DFT-r2SCAN predicts that a neutral As monovacancy in rhombohedral In₄PAsSb₂ (space group R3m, no. 160) (supercell of 32 atoms) has a mean outward NN displacement Δr around the defect of -0.260 Å and a maximum change in position of a host atom of 0.927 Å. DFT-PBE predicts that a neutral N monovacancy (next to 6 Ta) in hexagonal TaNbN₂ (space group P6̄m2, no. 187) (supercell of 32 atoms) has a mean outward NN displacement Δr around the defect of 0.010 Å and a maximum change in position of a host atom of 0.019 Å. r²SCAN+D3(BJ) gives a neutral Zr monovacancy in monoclinic HfZrS₂Te₂ (space group Pm, no. 6) (supercell of 24 atoms) a mean outward NN displacement Δr around the defect of 0.052 Å and a maximum change in position of a host atom of 0.188 Å. DFT-PBE gives a neutral K monovacancy in rhombohedral potassium lutetium sulfide (KLuS₂) (space group R3̄m, no. 166) (supercell of 28 atoms) a mean outward NN displacement Δr around the defect of 0.026 Å and a maximum change in position of a host atom of 0.109 Å.